We ran ωB97M-V//ωB97X-D3(BJ) on gaseous V(NEtMe)⁺ (rearranged, cation of: (ethylmethylamido)vanadium) and found that its spin degeneracy of the electronic ground state is 4.

When gaseous RuCpMe⁻ (anion of: (cyclopentadienyl)(methyl)ruthenium) is calculated with ωB97M-V//ωB97X-D3(BJ) (remark: a ground state's spin is unsure), the spin degeneracy of the electronic ground state is 2.

We ran ωB97M-V//ωB97X-D3(BJ) on gaseous Cu(acac)2⁻ (anion of: bis(acetylacetonato)copper) and found that its spin degeneracy of the electronic ground state is 1.

We ran ωB97M-V//ωB97X-D3(BJ) on gaseous NbBr4 and found that its ground-state spin degeneracy 2S+1 is 2.